DFT results

compound  system  method  minimum Pd–Pd distance within the cluster [angstrom]  shortest distance to a surface O atom [angstrom]  cluster net charge from Bader analysis [e]  cluster net spin magnetic moment from Hirshfeld analysis [μB]  cluster–support adhesion energy, E_adh (gas-phase cluster fixed in the adsorbed geometry as reference, positive for binding) [eV]
cluster of 3 palladium atoms on a bare (101̄0)-oriented wurtzite ZnO substrate  lowest heaped or upright form  r2SCAN+rVV10  2.42  2.16  0.09  0.0  3.24